Relaxed structures from a DFT study of one O atom on free-standing monolayer 1H-WSe2 with two Se vacancies, one in each face and as close as they can be

They can include metastable forms, forms that only their symmetry keeps from distorting, and reference structures, such as a clean host or a free molecule. Many lattices were held, and may come from another functional. Learned potentials proposed many of the starting structures, and made any amorphous part.

A sheet (1 O, 52 Se and 27 W atoms), relaxed in r2SCAN+rVV10:
80
Lattice="14.869 8.5846 0 -14.869 8.5846 0 0 0 17" pbc="T T F"
Se -1.584 2.735 6.147
Se 1.631 2.704 6.098
Se -6.599 5.715 6.109
Se -3.28 5.707 6.081
Se 0.028 5.695 6.089
Se 3.312 5.673 6.117
Se 6.636 5.715 6.115
Se -11.682 8.586 6.113
Se -8.281 8.581 6.108
Se -4.942 8.585 6.108
Se -1.63 8.571 6.112
Se 1.676 8.569 6.111
Se 4.979 8.571 6.117
Se 8.324 8.578 6.118
Se 11.735 8.584 6.105
Se -9.906 11.427 6.109
Se -6.585 11.444 6.114
Se 0.021 11.449 6.107
Se 6.617 11.435 6.111
Se 9.922 11.416 6.084
Se -3.262 11.465 6.109
Se 3.3 11.46 6.112
Se -4.902 14.315 6.113
Se 4.942 14.313 6.109
Se -1.548 14.399 6.114
Se 1.59 14.401 6.11
W -3.325 3.795 7.74
W 0.067 3.773 7.744
W 3.292 3.743 7.768
W -1.628 6.639 7.759
W 1.661 6.648 7.768
W -8.266 6.673 7.766
W -4.927 6.666 7.759
W 4.97 6.652 7.773
W 8.305 6.669 7.773
W 13.507 9.325 7.75
W -13.446 9.372 7.758
W -9.95 9.528 7.767
W -6.607 9.528 7.768
W -3.282 9.543 7.767
W 0.024 9.532 7.768
W 3.32 9.538 7.772
W 6.644 9.526 7.772
W 10.008 9.533 7.766
W -8.247 12.388 7.772
W -4.919 12.405 7.771
W -1.603 12.431 7.768
W 1.642 12.435 7.768
W 4.959 12.403 7.769
W 8.283 12.379 7.763
W -3.226 15.282 7.768
W 3.268 15.279 7.765
W 0.021 15.52 7.759
Se -1.617 2.746 9.265
Se 1.606 2.71 9.421
Se -9.928 5.732 9.425
Se -6.594 5.716 9.416
Se -3.281 5.689 9.421
Se 0.018 5.673 9.428
Se 3.307 5.671 9.425
Se 6.636 5.715 9.431
Se -11.691 8.591 9.415
Se -8.281 8.579 9.426
Se -4.94 8.577 9.422
Se -1.632 8.562 9.418
Se 1.672 8.566 9.429
Se 4.979 8.572 9.428
Se 8.331 8.583 9.424
Se 11.757 8.594 9.428
Se -9.912 11.424 9.43
Se -6.584 11.44 9.427
Se 0.021 11.449 9.43
Se 6.623 11.44 9.427
Se 9.941 11.426 9.431
Se -3.259 11.462 9.429
Se 3.299 11.463 9.428
Se -4.898 14.317 9.43
Se -1.544 14.404 9.416
Se 1.586 14.406 9.417
O -1.64 2.793 10.919

A sheet (1 O, 52 Se and 27 W atoms), relaxed in r2SCAN+rVV10:
80
Lattice="14.869 8.5846 0 -14.869 8.5846 0 0 0 17" pbc="T T F"
Se -1.602 2.753 6.849
Se 1.599 2.753 6.848
Se -4.942 2.853 6.836
Se 4.94 2.853 6.837
Se -9.948 5.743 6.843
Se -6.616 5.725 6.841
Se -3.293 5.69 6.84
Se -0.002 5.684 6.843
Se 3.29 5.69 6.84
Se 6.614 5.725 6.84
Se 9.946 5.743 6.843
Se -11.686 8.594 6.848
Se -8.297 8.59 6.841
Se -4.957 8.584 6.842
Se -1.652 8.579 6.841
Se 1.649 8.578 6.84
Se 4.955 8.584 6.841
Se 8.294 8.589 6.84
Se 11.683 8.594 6.847
Se -6.605 11.451 6.84
Se -3.284 11.474 6.84
Se -0.001 11.464 6.836
Se 3.281 11.474 6.84
Se 6.603 11.451 6.84
Se -1.585 14.406 6.848
Se 1.583 14.406 6.848
W -1.455 0.839 8.498
W 1.452 0.839 8.499
W -6.604 3.812 8.498
W -3.279 3.77 8.499
W -0.001 3.76 8.508
W 3.277 3.769 8.5
W 6.602 3.812 8.499
W -11.614 6.705 8.508
W -8.282 6.681 8.499
W -4.95 6.665 8.497
W -1.649 6.657 8.499
W 1.646 6.657 8.499
W 4.948 6.665 8.497
W 8.279 6.681 8.498
W 11.612 6.705 8.507
W -9.967 9.538 8.5
W -6.623 9.539 8.498
W -0.002 9.546 8.499
W 6.621 9.538 8.497
W 9.964 9.538 8.499
W -3.299 9.55 8.497
W 3.297 9.55 8.497
W -4.944 12.414 8.498
W -1.627 12.446 8.499
W 1.623 12.445 8.499
W 4.942 12.413 8.498
W -0.001 15.491 8.498
O -0.001 -0.001 9.675
Se -1.616 2.756 10.162
Se 1.613 2.756 10.164
Se -4.942 2.853 10.158
Se 4.94 2.852 10.159
Se -9.941 5.738 10.16
Se -6.614 5.725 10.156
Se -3.295 5.691 10.157
Se -0.001 5.692 10.16
Se 3.293 5.691 10.156
Se 6.613 5.725 10.156
Se 9.938 5.738 10.159
Se -11.677 8.605 10.164
Se -8.294 8.591 10.156
Se -4.958 8.584 10.152
Se -1.653 8.58 10.156
Se 1.65 8.58 10.156
Se 4.956 8.584 10.152
Se 8.292 8.591 10.156
Se 11.674 8.605 10.163
Se -6.606 11.45 10.156
Se 6.604 11.449 10.156
Se -3.284 11.471 10.156
Se -0.002 11.464 10.159
Se 3.281 11.471 10.156
Se -1.581 14.393 10.163
Se 1.578 14.393 10.163
